Compound  Space group  Case  Functional  Remark  Result
cubic Y2O3  -  cobalt at the yttrium position, charge +2, spin 3, on the Y site with 6 O at a mean 2.28 Å, about C1 symmetry  PBEsol on HSE06 geometries  a lower, rearranged state exists  N↑ − N↓ summed over all Co atoms 3.08 electrons; N↑ − N↓ summed over all O atoms 2.87 electrons; N↑ − N↓ summed over all Y atoms 0.05 electrons
diamond-cubic Ge  Fd-3m  interstitial cobalt atom, at the measured lattice, charge +1, spin 1, about Td symmetry  r2SCAN on HSE06 geometries  -  N↑ − N↓ summed over all Co atoms 1.79 electrons; N↑ − N↓ summed over all Ge atoms 0.21 electrons
Si2N2O  Cmc2_1  cobalt at the silicon position, charge 0, spin 5/2, about C1 symmetry  DD-PBE0 on HSE06 geometries  -  N↑ − N↓ summed over all Co atoms 3.24 electrons; N↑ − N↓ summed over all N atoms 1.36 electrons; N↑ − N↓ summed over all O atoms 0.30 electrons; N↑ − N↓ summed over all Si atoms 0.11 electrons
bixbyite In2O3  Ia-3  cobalt at the indium position, charge -1, spin 3/2, on the In site with 6 O at a mean 2.19 Å, about C2 symmetry  DD-PBE0 on HSE06 geometries  -  N↑ − N↓ summed over all Co atoms 2.77 electrons; N↑ − N↓ summed over all In atoms 0.01 electrons; N↑ − N↓ summed over all O atoms 0.23 electrons